Within r²SCAN, Nb2 Ni1 Rh1 (P4/mmm) is found to have a L* value of 84, an a* value of 2, a b* of 7 and a CIELAB chroma C* of 7. Within r²SCAN, Al1 Ga2 Pd1 (Cmcm) is found to have a L* value of 85, an a* value of 0.00, a b* of -2 and a CIELAB chroma C* of 2. CuAu4Zn2Al (R-3m) was studied in r²SCAN, where its L* value equals 85, its a* value equals 1, its b* equals 2 and its CIELAB chroma C* equals 2. La1 Mg1 Rh1 (Pnma) was studied in r²SCAN, where its L* value equals 78, its a* value equals -1, its b* equals -1 and its CIELAB chroma C* equals 1. Within r²SCAN, CaYGa4 (P6/mmm) is found to have a L* value of 73, an a* value of -3, a b* of 7 and a CIELAB chroma C* of 7. Mo1 Se4 Ti4 (I4/m) was studied in r²SCAN, where its L* value equals 77, its a* value equals -1, its b* equals 8 and its CIELAB chroma C* equals 8. Within r²SCAN, Ge4 Hf4 Ni1 (C2/m) is found to have a L* value of 75, an a* value of 0.00, a b* of 3 and a CIELAB chroma C* of 3. Ca1 Rh2 Y1 (P4/mmm) was studied in r²SCAN, where its L* value equals 76, its a* value equals 0.00, its b* equals 13 and its CIELAB chroma C* equals 13. Within r²SCAN, Bi2 Ge2 Mg5 (Cmce) is found to have a L* value of 80, an a* value of -1, a b* of 0.00 and a CIELAB chroma C* of 1. Within r²SCAN, Ca1 Ni1 Si2 Zn1 (I4̄m2) is found to have a L* value of 69, an a* value of -2, a b* of -6 and a CIELAB chroma C* of 6. Within r²SCAN, Au4 Ge2 Zr3 (P6̄2m) is found to have a L* value of 77, an a* value of -1, a b* of -2 and a CIELAB chroma C* of 2. Within r²SCAN, Ca1 Li2 (Fd3̄m) is found to have a L* value of 95, an a* value of -1, a b* of 4 and a CIELAB chroma C* of 4.